Y2AsSb [P63/mmc], (11-20) surface, 4.2 Å film by HSEsol (remark: doubtful: this k-mesh is coarse for a metal) => electron affinity (EA) 3.97 eV
L12 TiAl3 [Pm-3m], (111) surface, 6.8 Å film by DFT (PBEsol) => γ<sub>surf</sub> 1.25 J/m2